CrSbTi (Pnma) | r2SCAN | Ti 3d PDOS per atom integrated over occupied states: 3.0 | centroid of the occupied Ti 3d PDOS (EF = 0): -1.72 eV | Cr 3d PDOS per atom integrated over occupied states: 5.1 | centroid of the occupied Cr 3d PDOS (EF = 0): -2.20 eV | Sb 5s PDOS per atom integrated over occupied states: 1.5 | centroid of the occupied Sb 5s PDOS (EF = 0): -10.77 eV